Computed values

bare copper(111), HfCl4 adsorbed on a full inhibitor layer of trichloro(propyl)silane (bound by Si(nPr)Cl3 → SiC3H7Cl2* + Cl*; 2.0 per nm²), less one molecule per cell,, 1.48 nm² slab cell, gas phase at 10 Pa by transition-state theory on rev-vdW-DF2//r2SCAN+rVV10 (remark: not checked against measurements; with estimated vibrations) → base-10 logarithm of the equilibrium fractional coverage of the intact adsorbate at 250 °C, without reactions -2.8
β-Si3N4(0001) with 6.0 OH and 6.0 NH per nm², MoF6 adsorbed, 1.50 nm² cell, gas at 10 Pa by transition-state theory on HSE06-D3(BJ)//r2SCAN+rVV10 (remark: not checked against measurements; includes a surface proton's move; the slab has a lower form) → base-10 logarithm of the equilibrium fractional coverage of the intact adsorbate at 250 °C, without reactions -8.3
amorphous Al₂O₃ with 7.2 OH per 100 Å² of surface, MoF6 adsorbed on a full inhibitor layer of ethanol (bound by EtOH + OH* → C2H5O* + H2O; 5.4 per nm²), less one molecule per cell,, 1.11 nm² slab cell, gas phase at 10 Pa by transition-state theory on r2SCAN+rVV10 (remark: not checked against measurements; one patch of a glass that a learned potential made; the slab has a lower form; with estimated vibrations) → base-10 logarithm of the equilibrium fractional coverage of the intact adsorbate at 400 °C, without reactions -8.4
amorphous SiO₂ with 4.1 OH per 100 Å² of surface, HfCl4 adsorbed on a full inhibitor layer of acetic acid (bound by AcOH + OH* → C2H3O2* + H2O; 3.4 per nm²), less one molecule per cell,, 1.45 nm² slab cell, gas phase at 10 Pa by transition-state theory on HSE06-D3(BJ)//r2SCAN+rVV10 (remark: not checked against measurements; one patch of a glass that a learned potential made; the slab has a lower form; with estimated vibrations) → base-10 logarithm of the equilibrium fractional coverage of the intact adsorbate at 250 °C, without reactions -1.7
bare molybdenum(110), tricarbonyl(trimethylenemethane)ruthenium adsorbed on a full inhibitor layer of pyridine (bound by pyridine → C5H4N* + ½ H2; 4.6 per nm²), less one molecule per cell,, 1.54 nm² slab cell, gas phase at 10 Pa by transition-state theory on r2SCAN+rVV10 (remark: not checked against measurements; with estimated vibrations) → base-10 logarithm of the equilibrium fractional coverage of the intact adsorbate at 250 °C, without reactions -8.8
bare ruthenium(0001), tetrakis(dimethylamido)hafnium adsorbed on a full inhibitor layer of butanethiol (bound by BuSH → C4H9S* + ½ H2; 5.7 per nm²), 1.57 nm² slab cell, gas phase at 10 Pa by transition-state theory on optB88-vdW//r2SCAN+rVV10 (remark: not checked against measurements; with estimated vibrations) → base-10 logarithm of the equilibrium fractional coverage of the intact adsorbate at 250 °C, without reactions -8.8
amorphous Ta2O5 with 4.7 OH per nm², bis(ethylcyclopentadienyl)ruthenium adsorbed on a full inhibitor layer of ethanol (bound by EtOH + OH* → C2H5O* + H2O; 4.7 per nm²), 1.27 nm² cell, gas at 10 Pa by transition-state theory on optB88-vdW//r2SCAN+rVV10 (remark: not checked against measurements; one patch of a glass that a learned potential made; the slab has a lower form; with estimated vibrations) → base-10 logarithm of the equilibrium fractional coverage of the intact adsorbate at 250 °C, without reactions -7.0
bare tungsten(110), HfI4 adsorbed on a full inhibitor layer of acetylacetone (enol) (bound by Hacac → C5H7O2* + ½ H2; 2.7 per nm²), 1.48 nm² slab cell, gas phase at 10 Pa by transition-state theory on rev-vdW-DF2//r2SCAN+rVV10 (remark: not checked against measurements; with estimated vibrations) → base-10 logarithm of the equilibrium fractional coverage of the intact adsorbate at 250 °C, without reactions -10.4
H/Si(100)-(2×1) at one H per dimer atom, B2H6 adsorbed, 1.18 nm² slab cell, gas phase at 10 Pa by transition-state theory on HSE06-D3(BJ)//r2SCAN+rVV10 (remark: not checked against measurements) → base-10 logarithm of the equilibrium fractional coverage of the intact adsorbate at 250 °C, without reactions -8.3
dimerized (100) face of Si₀.₅Ge₀.₅ (2×1 reconstruction, every dimer atom singly Cl-terminated), BCl3 adsorbed, 1.22 nm² slab cell, gas phase at 10 Pa by transition-state theory on HSE06-D3(BJ)//r2SCAN+rVV10 (remark: not checked against measurements; one random arrangement of the alloy) → base-10 logarithm of the equilibrium fractional coverage of the intact adsorbate at 250 °C, without reactions -9.1
TiN (100), bare, HfCl4 adsorbed on a full inhibitor layer of bis(dimethylamino)dimethylsilane (bound by SiMe2(NMe2)2 → SiC4H12N* + C2H6N*; 1.1 per nm²), less one molecule per cell,, 1.78 nm² slab cell, gas phase at 10 Pa by transition-state theory on optB88-vdW//r2SCAN+rVV10 (remark: not checked against measurements; with estimated vibrations) → base-10 logarithm of the equilibrium fractional coverage of the intact adsorbate at 250 °C, without reactions 0.0
adsorbate-free Ge(100) with p(2×2) dimer buckling, GeH4 adsorbed, 1.28 nm² slab cell, gas phase at 10 Pa by transition-state theory on rev-vdW-DF2//r2SCAN+rVV10 (remark: this method missed its lab check on desorption) → base-10 logarithm of the equilibrium fractional coverage of the intact adsorbate at 250 °C, without reactions -8.1
amorphous TiO2 with 4.1 OH per nm², TiCl4 adsorbed on a full inhibitor layer of butanethiol (bound by BuSH + OH* → C4H9S* + H2O; 2.7 per nm²), 1.46 nm² cell, gas at 10 Pa by transition-state theory on HSE06-D3(BJ)//r2SCAN+rVV10 (remark: not checked against measurements; one patch of a glass that a learned potential made; with estimated vibrations) → base-10 logarithm of the equilibrium fractional coverage of the intact adsorbate at 250 °C, without reactions 0.0
amorphous WO₃ with 4.1 OH/nm² (model of the native oxide on W), MoO2Cl2 adsorbed, 1.46 nm² slab cell, gas phase at 10 Pa by transition-state theory on r2SCAN+rVV10 (remark: not checked against measurements; one patch of a glass that a learned potential made) → base-10 logarithm of the equilibrium fractional coverage of the intact adsorbate at 250 °C, without reactions -6.5
Cu₂O(100) with 5.6 bridging OH/nm² (model of native copper oxide), bis(cyclopentadienyl)ruthenium adsorbed, 1.43 nm² slab cell, gas phase at 10 Pa by transition-state theory on rev-vdW-DF2//r2SCAN+rVV10 (remark: not checked against measurements) → base-10 logarithm of the equilibrium fractional coverage of the intact adsorbate at 250 °C, without reactions -6.8
amorphous HfO₂ with 6.7 OH per 100 Å² of surface, BCl3 adsorbed, 1.19 nm² slab cell, gas phase at 10 Pa by transition-state theory on HSE06-D3(BJ)//r2SCAN+rVV10 (remark: not checked against measurements; includes a surface proton's move; one patch of a glass that a learned potential made) → base-10 logarithm of the equilibrium fractional coverage of the intact adsorbate at 250 °C, without reactions 0.0